Calculated properties

The (11-20) face of LaTlSeTe [R3m] (4.5 Å film) was studied in LDA, where its ionization potential equals 5.18 eV.

Within PBEsol, a neutral Se monovacancy in a sheet of WMoS3Se (36-atom cell) (remark: doubtful) is found to have an ionization potential of 5.89 eV.

Within TASK, the (11-20) face of AlBAs2 [R3m] (3.7 Å film) is found to have an ionization potential of 5.55 eV.

The (010) face of K5H3F2 [C2/m] (5.8 Å film) was studied in PBEsol, where its ionization potential equals 3.46 eV.

The (010) face of ordered Sc0.5In0.5N [Pmc21] (18.3 Å film) was studied in LAK, where its ionization potential equals 5.35 eV.

Within rSCAN, the (010) surface of Mg2Cd2HgS5 [Cm] (6.1 Å film) is found to have an ionization potential of 6.21 eV.

Within r2SCAN+rVV10, the (110) surface of Sr2ZnPBi [Cmc21] (8.5 Å film) is found to have an ionization potential of 2.64 eV.

Within HSE06, the (11-20) face of SnGe3Se3Te [R3m] (8.1 Å film) is found to have an ionization potential of 5.18 eV.

The (110) face of PbSnO3 [C2/m] (12.7 Å film) was studied in HSE06, where its ionization potential equals 6.03 eV.

Within HSE12s, the (100) face of Ti2VO6 [Pnnm] (4.7 Å film) (remark: doubtful: this k-mesh is coarse for a metal) is found to have an ionization potential of 7.89 eV.

An isolated sheet of GaSBr [Pmn21] (1 layer) was studied in HSE06+D3, where its ionization potential equals 7.56 eV.

The (110) face of LaScAgGa [F-43m] (5.1 Å film) was studied in HISS, where its ionization potential equals 2.86 eV.

Within r2SCAN, the (11-20) face of Li2YO6I [R-3] (5.1 Å film) is found to have an ionization potential of 6.28 eV.

Within HSE06, the (110) surface of Tl4ZrTe4 [C2/m] (8.1 Å film) is found to have an ionization potential of 4.79 eV.

The (100) face of RbSrSb [P4/nmm] (11.2 Å film) was studied in HSE06, where its ionization potential equals 3.29 eV.

Within r2SCAN+rVV10, a Bi dopant on a La site in a sheet of LaFI2 (1 in 9) is found to have an ionization potential of 6.79 eV.